Calculated properties

According to DD-PBE0 on HSE06 geometries, the Hf_La-V_La complex in hexagonal La2O3 [P-3m1, No. 164] (charge -1, spin 1/2, about C1 symmetry, nucleus: La with 7 O at 2.36 to 2.86 Å, 2.86 Å from the atom with the most spin) (remark: this charge is never the stable one; not fully relaxed; the isotropic part lacks core polarization) has an isotropic ¹³⁹La hyperfine coupling a of -22.2 MHz and an axial ¹³⁹La hyperfine coupling b (A∥ = a + 2b) of -1.67 MHz. According to r2SCAN+rVV10, initially bare W(110), after adsorbing 3.5 S per nm² (0.85 nm² cell) has a mean Bader charge before the modification (surface W bonded to 1 S of the added atoms) of -0.07 e, a mean Bader charge after the modification (surface W bonded to 1 S of the added atoms) of 0.16 e, a mean length of the intact back bonds to W before the modification (surface W bonded to 1 S of the added atoms) of 2.717 Å and a mean length of the intact back bonds to W after the modification (surface W bonded to 1 S of the added atoms) of 2.725 Å. According to rev-vdW-DF2, Al(CH3)2Cl* → Al(CH3)Cl* + CH3* on the Al/Ni-terminated NiAl(110) surface with 1.2 iPr-dad nm⁻² preadsorbed (1.64 nm² cell, iPr-dad: 1,4-diisopropyl-1,4-diazabutadiene) (remark: this method missed its lab check on clean surfaces' barriers; the clean surface's cell may differ in width) has an energy of the transition state less that on the clean surface, both relative to the gas of -0.04 eV. At the ωB97X-D3(BJ) level, the transition state of the gas-phase abstraction Al(CH3)2Cl + Br → Al(CH2)(CH3)Cl + HBr (doublet path) shows a C-H distance (breaking bond) of 1.97 Å, a C-H Mayer bond order (breaking bond) of 0.12, a Br-H distance (forming bond) of 1.47 Å and a Br-H Mayer bond order (forming bond) of 0.83. At the r2SCAN on HSE06 geometries level, the C_O-Cl_O complex in baddeleyite (ZrO2) (charge -2, spin 1/2, on the O site with 4 Zr at a mean 2.21 Å and the O site with 3 Zr at a mean 2.09 Å, about C1 symmetry, nucleus: Zr with 7 O at 2.06 to 2.28 Å, 3.11 Å from the atom with the most spin) (remark: hardly checked against measurements for such a metal; the orbital term is left out, and may be large; the isotropic part lacks core polarization; in a test radical the isotropic part was over 25% off the all-electron value) shows an axial ⁹¹Zr hyperfine coupling b (A∥ = a + 2b) of -6.79 MHz. According to HSE06 (partly with r2SCAN force constants) + T-matrix, the point defect As_N in β-Si3N4 [P63/m, No. 176] (N(6h) site, q = 0, As relaxed off-center) (remark: not checked against measurements; this method makes the pure crystal's conductivity far too high) has a lowest resonant phonon-scattering frequency (sharp or broad, from the scattering phase shifts) of 3.4 THz. According to HSE06 on r2SCAN+rVV10 geometries, Y:Hf0.5Zr0.5O2 in the antipolar Pbca phase, 12.5 cation% Y, with compensating V_O on 3.12% of O sites (epitaxially strained to the (111) plane of the polar phase at -2% biaxial strain, in its own lowest-energy orientation, single Hf14Zr14Y4O62 SQS) (remark: not checked against measurements) has a highest filled level relative to the polar Pca21 film's (aligned at the anions) of -0.07 eV and a lowest empty level relative to the polar Pca21 film's (aligned at the anions) of 0.03 eV. According to LAK with a full core hole on r2SCAN geometries, a random O atom in amorphous indium gallium zinc oxide with an atomic ratio of In:Ga:Zn = 3:1:2 (non-defective) (remark: such values missed their lab check; a learned potential made the glass) has a centroid of the O K-edge absorption (over 528 to 548 eV, with 1 eV broadening, calibrated to ZnO's measured peak, mean over the 5 sites where it's bonded to 2 In and 1 Zn) of 538.41 eV, a centroid of the O K-edge absorption (over 528 to 548 eV, with 1 eV broadening, calibrated to ZnO's measured peak, mean over the 4 sites where it's bonded to 2 In and 2 Zn) of 538.25 eV, a centroid of the O K-edge absorption (over 528 to 548 eV, with 1 eV broadening, calibrated to ZnO's measured peak, mean over the 5 sites where it's bonded to 3 In) of 538.34 eV, a centroid of the O K-edge absorption (over 528 to 548 eV, with 1 eV broadening, calibrated to ZnO's measured peak, mean over the 3 sites where it's bonded to 3 In and 1 Ga) of 538.46 eV, a centroid of the O K-edge absorption (over 528 to 548 eV, with 1 eV broadening, calibrated to ZnO's measured peak, mean over the 11 sites where it's bonded to 3 In and 1 Zn) of 538.27 eV and a centroid of the O K-edge absorption (over 528 to 548 eV, with 1 eV broadening, calibrated to ZnO's measured peak, mean over the 7 sites where it's bonded to 1 In, 1 Ga and 1 Zn) of 538.37 eV. According to r2SCAN+rVV10, the reaction Si-C + H2S → Si-SH + H-C of one molecule with one Si-C bond in amorphous SiOCN with 11% H (modelled as Si40O40N18C10H14) (at one 1.98 Å bond picked for a low transition state and for a low product, with the attacked Si bonded to 2 O, 1 N and 1 C, and the leaving C to 2 H and 2 Si at angles of 97°, 109° and 140° to the bond) (remark: barely checked against measurements; the glass is a bond-switching model; probably about 0.2 eV too low, to judge by coupled cluster on molecules) has an activation barrier (from the molecule's lowest state beside the bond) of 1.04 eV. According to PBEsol ΔSCF on r2SCAN+rVV10 geometries, a surface Hf atom (bonded to 5 O, and to Cl of the adsorbate; 1.2 Å below the adsorbate-free surface's top heavy atom; one of 2 alike) beside reacted AlCl3 (split into AlCl2 (on Hf and O) and Cl (on Hf)) on bare m-HfO2(001) surface (surface concentration Γ = 0.95 nm⁻²) (remark: its lab check passed, but had no case like this; the surface is metastable, as it has a lower form; its calibration, in a metal, may not carry over; other products may be lower; less sure for a transition metal in a compound) has a core-level Hf 4f7/2 binding energy (from the vacuum level of the adsorbate-free surface, calibrated to one measured line) of 21.86 eV. At the HSE06 on r2SCAN geometries level, an In atom (bonded to 6 O at 2.05 to 2.48 Å) in amorphous indium gallium zinc oxide with an atomic ratio of In:Ga:Zn = 2:1:3 (melt-quench model no. 7, without defects) (remark: such values missed their lab check, which had only other elements; a learned potential made the glass) shows a quadrupole coupling C_Q of ¹¹⁵In of -371 MHz. According to r2SCAN+rVV10, the reaction Al(NMe2)3* → Al vacancy + Al(NMe2)3(g) at a top Al atom (originally bonded to 6 F) on α-AlF3(01-12) at the hexacoordinated surface site (cell area 1.92 nm²) (remark: not checked against measurements) has a desorption energy of the etch product of 5.14 eV.